Computed values

formula; space group; case; lab value; functional; calculated direct gap Eg,dir [eV]
rhombohedral ZnInAsSe; R3m; -; -; DFT-HSE06; 0.976
tetragonal RbAgCaH₄ (rubidium silver calcium hydride); I4mm; at the lattice parameters of RbKCaH₄; -; OFR2; 2.196
trigonal Sb₄Se₄BrCl₃; P3m1; -3.6% uniaxial deformation along [11̄00], cell otherwise fixed; -; evGW@r2SCAN; 1.547
cubic Ca₂CdH₆ (calcium cadmium hydride); Fm3̄m; -; -; evGW0@r2SCAN; 2.265
tetragonal B₇NP₆; I4̄m2; -; -; DFT (LDA); 0.498
rhombohedral GeC; R3m; -; -; DFT-HSE06; 4.326
Cd3HgTe4; R3m; +2.25% uniaxial strain along [1-100], other dimensions held; Cd0.75Hg0.25Te (alloy, F-43m): optical gap 1.03 eV (film, electrodeposited, annealed at 300 C, optical absorption); B3PW91; 1.018
rhombohedral Mg₂Pb₃S₅ (magnesium lead sulfide); R3̄m; ε_[11̄00] = +1%, uniaxial; -; r2SCAN+rVV10; 1.192